Calculations on Sc<sub>6</sub>InS<sub>3</sub> (P2<sub>1</sub>/m, #11) with r2SCAN yield a net magnetization of 0.0 Bohr magnetons per atom.
With r2SCAN, we obtain for La<sub>3</sub>Zn<sub>3</sub>Al<sub>2</sub> (Cmcm, #63) a net magnetization of 0.0 Bohr magnetons per atom.
With r2SCAN, we obtain for HfTaMnFe (P4mm, #99) a net magnetization of 0.0 Bohr magnetons per atom.
Calculations on EuZn<sub>2</sub>Sn<sub>2</sub> (P4/nmm, #129) with r2SCAN yield a net magnetization of 0.0 Bohr magnetons per atom.
With r2SCAN, we obtain for Co<sub>3</sub>RhIr<sub>4</sub> (Pmma, #51) a net magnetization of 0.0 Bohr magnetons per atom.
With r2SCAN, we obtain for Ca<sub>2</sub>HgOsO<sub>6</sub> (R3, #146) a net magnetization of 0.0 Bohr magnetons per atom.
With r2SCAN, we obtain for V<sub>12</sub>AlSn<sub>3</sub> (Pmmm, #47) a net magnetization of 0.0 Bohr magnetons per atom.
Calculations on Sc3Mg4Ag (P4/mmm) with r2SCAN yield a net magnetization of 0.0 Bohr magnetons per atom.